Formula; Symmetry; System; Functional; Result; measured
Cs₂AgScCl₆; P4/mmm; -; PBEsol; "density 3.705 g/cm³; mean distance to the nearest neighbour 2.686 Å; lattice constant a 5.092 Å; lattice constant c 10.91 Å; mean distance from the Sc site to its 6 nearest neighbours 2.499 Å"; -
TiHfSe2Te2; Pm; -; PBE+D3(BJ); "density 7.160 g/cm³; mean distance to the nearest neighbour 2.648 Å; lattice constant a 6.297 Å; lattice constant b 3.678 Å; lattice constant c 6.404 Å; β of the conventional cell 90.21 °"; -
Y₂Ni₃AsCl; R3m; -; PBE; "density 6.125 g/cm³; mean distance to the nearest neighbour 2.469 Å; lattice constant a 5.445 Å; lattice constant c 14.71 Å; mean distance from the As site to its 3 nearest neighbours 2.333 Å"; -
GaAs; -; under biaxial strain of -1.5% in the (110) plane; PBE; "density 5.173 g/cm³; mean distance to the nearest neighbour 2.462 Å; shortest distance from As to its first shell of neighbours 2.462 Å; longest distance from As to its first shell of neighbours 2.480 Å; strain normal to the (110) plane 0.827 %"; unstrained GaAs (cubic, F-43m): density = 5.3 g/cm³ (single crystal)
GaB₅N₃P₃; P-6m2; -; rev-vdW-DF2; "density 2.708 g/cm³; mean distance to the nearest neighbour 1.752 Å; lattice constant a 3.033 Å; lattice constant c 19.92 Å; mean distance from the Ga site to its 3 nearest neighbours 1.751 Å"; -
MgAgP₂; P-6m2; under 6 GPa pressure; PBE; "density 4.245 g/cm³; mean distance to the nearest neighbour 2.442 Å; mean distance from the P site to its 2 nearest neighbours 2.442 Å"; -
InGa₂P₃; C222; -; PBEsol; "density 4.414 g/cm³; mean distance to the nearest neighbour 2.393 Å; lattice constant a 5.580 Å; lattice constant b 16.73 Å; lattice constant c 5.596 Å; mean distance from the P site to its 4 nearest neighbours 2.420 Å"; -
VW4GeSi9; I4mm; -; PBE; "density 8.987 g/cm³; mean distance to the nearest neighbour 2.589 Å; lattice constant a 3.224 Å; lattice constant c 39.52 Å; mean distance from the V site to its 10 nearest neighbours 2.586 Å"; -